NiCu6Sn2 intermetallic (P3m1), (10-10) facet, treated as non-magnetic / r2SCAN meta-GGA / surface formation energy: 1.2 J m⁻²
B2 RhZn, (100) facet / r2SCAN meta-GGA / surface formation energy: 2.1 J m⁻²
HfTc2Sb (hafnium technetium antimonide) (Fm-3m), (311) facet, alternative slab cut / r2SCAN+rVV10 / surface formation energy: 2.6 J m⁻²
VW3 intermetallic (Fm-3m), (331) facet / r2SCAN meta-GGA / surface formation energy: 3.7 J m⁻²